First-principles data

LuSi2 (lutetium silicide) in I4_1/amd by r2SCAN -> ρab (phonon-limited, 300 K) 45.29 μΩ·cm, c-axis resistivity due to electron-phonon scattering at room temperature 19.11 μΩ·cm, dimensionless electron–phonon coupling λel-ph 0.711, average distance an electron travels between collisions at room temperature 4.863 nm
VHfCN in P-6m2 by PBEsol (remark: doubtful) -> ρab (phonon-limited, 300 K) 37.62 μΩ·cm, c-axis resistivity due to electron-phonon scattering at room temperature 39.03 μΩ·cm, dimensionless electron–phonon coupling λel-ph 0.152, average distance an electron travels between collisions at room temperature 13.46 nm
W2RuN (tungsten ruthenium nitride) in P-6m2 by r2SCAN -> ρab (phonon-limited, 300 K) 30.20 μΩ·cm, c-axis resistivity due to electron-phonon scattering at room temperature 38.53 μΩ·cm, dimensionless electron–phonon coupling λel-ph 0.721, average distance an electron travels between collisions at room temperature 3.760 nm
Ca2PtAu3 intermetallic in R-3m, same cell size and shape as Ca2PtNi3 by r2SCAN -> ρab (phonon-limited, 300 K) 13.30 μΩ·cm, c-axis resistivity due to electron-phonon scattering at room temperature 18.53 μΩ·cm, dimensionless electron–phonon coupling λel-ph 0.302, average distance an electron travels between collisions at room temperature 8.973 nm
CaCdCu intermetallic in P4/nmm by r2SCAN -> ρab (phonon-limited, 300 K) 8.670 μΩ·cm, c-axis resistivity due to electron-phonon scattering at room temperature 24.24 μΩ·cm, dimensionless electron–phonon coupling λel-ph 0.304, average distance an electron travels between collisions at room temperature 11.70 nm
Ta2CO in P3m1, same cell size and shape as Ta2CN by r2SCAN -> ρab (phonon-limited, 300 K) 36.29 μΩ·cm, c-axis resistivity due to electron-phonon scattering at room temperature 101.9 μΩ·cm, dimensionless electron–phonon coupling λel-ph 0.289, average distance an electron travels between collisions at room temperature 9.699 nm
Sr2Cu intermetallic in I4/mmm, same cell size and shape as Sr2Au by PBEsol -> ρab (phonon-limited, 300 K) 27.56 μΩ·cm, c-axis resistivity due to electron-phonon scattering at room temperature 23.87 μΩ·cm, dimensionless electron–phonon coupling λel-ph 0.362, average distance an electron travels between collisions at room temperature 6.854 nm
RuPt2Au intermetallic in P4/mmm by r2SCAN -> ρab (phonon-limited, 300 K) 14.36 μΩ·cm, c-axis resistivity due to electron-phonon scattering at room temperature 19.28 μΩ·cm, dimensionless electron–phonon coupling λel-ph 0.489, average distance an electron travels between collisions at room temperature 5.421 nm
Y2LiSi2 (yttrium lithium silicide) in P4/mbm, same cell size and shape as Y2IrSi2 by r2SCAN -> ρab (phonon-limited, 300 K) 26.46 μΩ·cm, c-axis resistivity due to electron-phonon scattering at room temperature 48.42 μΩ·cm, dimensionless electron–phonon coupling λel-ph 0.330, average distance an electron travels between collisions at room temperature 6.435 nm
Ti6ZrMoC4 (titanium zirconium molybdenum carbide) in R3m by r2SCAN -> ρab (phonon-limited, 300 K) 117.8 μΩ·cm, c-axis resistivity due to electron-phonon scattering at room temperature 117.2 μΩ·cm, dimensionless electron–phonon coupling λel-ph 0.582, average distance an electron travels between collisions at room temperature 2.057 nm
Sr2Ir2GaSi in P4mm, on the lattice of Sr2Ir2GaGe by PBEsol -> ρab (phonon-limited, 300 K) 33.37 μΩ·cm, c-axis resistivity due to electron-phonon scattering at room temperature 23.38 μΩ·cm, dimensionless electron–phonon coupling λel-ph 0.250, average distance an electron travels between collisions at room temperature 7.670 nm
Sr2YS3 in P-3m1, on the lattice of Ca2YS3 by r2SCAN -> ρab (phonon-limited, 300 K) 18.78 μΩ·cm, c-axis resistivity due to electron-phonon scattering at room temperature 79.70 μΩ·cm, dimensionless electron–phonon coupling λel-ph 0.219, average distance an electron travels between collisions at room temperature 11.49 nm
ScHfGa6 in P4/mmm by r2SCAN -> ρab (phonon-limited, 300 K) 13.11 μΩ·cm, c-axis resistivity due to electron-phonon scattering at room temperature 12.27 μΩ·cm, dimensionless electron–phonon coupling λel-ph 0.402, average distance an electron travels between collisions at room temperature 10.82 nm
NiAu3 in P4/mmm by PBEsol -> ρab (phonon-limited, 300 K) 3.209 μΩ·cm, c-axis resistivity due to electron-phonon scattering at room temperature 3.150 μΩ·cm, dimensionless electron–phonon coupling λel-ph 0.101, average distance an electron travels between collisions at room temperature 32.41 nm
Hf4GaSi in I422 by r2SCAN -> ρab (phonon-limited, 300 K) 42.05 μΩ·cm, c-axis resistivity due to electron-phonon scattering at room temperature 16.06 μΩ·cm, dimensionless electron–phonon coupling λel-ph 0.335, average distance an electron travels between collisions at room temperature 5.828 nm
CaYPt4In2 intermetallic in P-6m2 by r2SCAN -> ρab (phonon-limited, 300 K) 14.67 μΩ·cm, c-axis resistivity due to electron-phonon scattering at room temperature 22.94 μΩ·cm, dimensionless electron–phonon coupling λel-ph 0.286, average distance an electron travels between collisions at room temperature 10.37 nm